DFT results

We ran r2SCAN meta-GGA on Ti6BTe2 in No. 189 and found that its states at the Fermi level per eV per atom of its element (Ti 3d) is 1.48, its states at the Fermi level per eV per atom of its element (B 2p) is 0.15, its states at the Fermi level per eV per atom of its element (Te 5s) is 0.009 and its states at the Fermi level per eV per atom of its element (Te 5p) is 0.070.
We ran r2SCAN meta-GGA on SrCa2Ag2 in No. 139 and found that its states at the Fermi level per eV per atom of its element (Sr 4d) is 0.53, its states at the Fermi level per eV per atom of its element (Ca 3d) is 0.56 and its states at the Fermi level per eV per atom of its element (Ag 4d) is 0.030.
We ran r2SCAN meta-GGA on Ba2Pt5Ge4 in Cmce and found that its states at the Fermi level per eV per atom of its element (Ba 5d) is 0.40, its states at the Fermi level per eV per atom of its element (Pt 5d) is 0.27, its states at the Fermi level per eV per atom of its element (Ge 4s) is 0.050 and its states at the Fermi level per eV per atom of its element (Ge 4p) is 0.32.
When YPd2Al9 in No. 141 is calculated with r2SCAN meta-GGA, the states at the Fermi level per eV per atom of its element (Y 4d) is 0.74, the states at the Fermi level per eV per atom of its element (Pd 4d) is 0.16 and the states at the Fermi level per eV per atom of its element (Al 3p) is 0.22.
We ran r2SCAN meta-GGA on LaPd6Pt6 in No. 71 and found that its states at the Fermi level per eV per atom of its element (La 5d) is 0.20, its states at the Fermi level per eV per atom of its element (La 4f) is 0.023, its states at the Fermi level per eV per atom of its element (Pd 4d) is 1.04 and its states at the Fermi level per eV per atom of its element (Pt 5d) is 1.22.
We ran r2SCAN meta-GGA on La2FeNi3As4 in P-4m2 and found that its states at the Fermi level per eV per atom of its element (La 5d) is 0.48, its states at the Fermi level per eV per atom of its element (La 4f) is 0.11, its states at the Fermi level per eV per atom of its element (Fe 3d) is 1.58, its states at the Fermi level per eV per atom of its element (Ni 3d) is 0.41, its states at the Fermi level per eV per atom of its element (As 4s) is 0.034 and its states at the Fermi level per eV per atom of its element (As 4p) is 0.22.
When PrCo9Si4 in No. 140 is calculated with r2SCAN meta-GGA, the states at the Fermi level per eV per atom of its element (Pr 5d) is 0.37, the states at the Fermi level per eV per atom of its element (Co 3d) is 0.40 and the states at the Fermi level per eV per atom of its element (Si 3p) is 0.22.
We ran r2SCAN meta-GGA on Ba3Zn3Bi in No. 176 and found that its states at the Fermi level per eV per atom of its element (Ba 5d) is 0.58, its states at the Fermi level per eV per atom of its element (Zn 3d) is 0.004, its states at the Fermi level per eV per atom of its element (Bi 6s) is 0.016 and its states at the Fermi level per eV per atom of its element (Bi 6p) is 0.13.
When Zr6RuN in No. 2 is calculated with r2SCAN meta-GGA, the states at the Fermi level per eV per atom of its element (Zr 4d) is 0.58, the states at the Fermi level per eV per atom of its element (Ru 4d) is 0.21 and the states at the Fermi level per eV per atom of its element (N 2p) is 0.048.
When NbCoRh2 in No. 123 is calculated with r2SCAN meta-GGA, the states at the Fermi level per eV per atom of its element (Nb 4d) is 0.25, the states at the Fermi level per eV per atom of its element (Co 3d) is 0.62 and the states at the Fermi level per eV per atom of its element (Rh 4d) is 0.24.
When CaLa3Ru in No. 221 is calculated with r2SCAN meta-GGA, the states at the Fermi level per eV per atom of its element (Ca 3d) is 0.36, the states at the Fermi level per eV per atom of its element (La 5d) is 0.90, the states at the Fermi level per eV per atom of its element (La 4f) is 0.072 and the states at the Fermi level per eV per atom of its element (Ru 4d) is 0.13.
When AuBiAs2 in No. 12 is calculated with r2SCAN meta-GGA, the states at the Fermi level per eV per atom of its element (Au 5d) is 0.13, the states at the Fermi level per eV per atom of its element (Bi 6s) is 0.023, the states at the Fermi level per eV per atom of its element (Bi 6p) is 0.55, the states at the Fermi level per eV per atom of its element (As 4s) is 0.038 and the states at the Fermi level per eV per atom of its element (As 4p) is 0.16.
When AgAuZn6 in No. 187 is calculated with r2SCAN meta-GGA, the states at the Fermi level per eV per atom of its element (Ag 4d) is 0.032, the states at the Fermi level per eV per atom of its element (Au 5d) is 0.047 and the states at the Fermi level per eV per atom of its element (Zn 3d) is 0.004.
We ran r2SCAN meta-GGA on Ca2ZnGe in No. 11 and found that its states at the Fermi level per eV per atom of its element (Ca 3d) is 0.066, its states at the Fermi level per eV per atom of its element (Zn 3d) is 0.001, its states at the Fermi level per eV per atom of its element (Ge 4s) is 0.002 and its states at the Fermi level per eV per atom of its element (Ge 4p) is 0.076.
When Pd2Pt5Sn in No. 55 is calculated with r2SCAN meta-GGA, the states at the Fermi level per eV per atom of its element (Pd 4d) is 0.72, the states at the Fermi level per eV per atom of its element (Pt 5d) is 0.85, the states at the Fermi level per eV per atom of its element (Sn 5s) is 0.062 and the states at the Fermi level per eV per atom of its element (Sn 5p) is 0.14.
When Ta2NbMoB4 in No. 38 is calculated with r2SCAN meta-GGA, the states at the Fermi level per eV per atom of its element (Ta 5d) is 0.43, the states at the Fermi level per eV per atom of its element (Nb 4d) is 0.43, the states at the Fermi level per eV per atom of its element (Mo 4d) is 0.64 and the states at the Fermi level per eV per atom of its element (B 2p) is 0.069.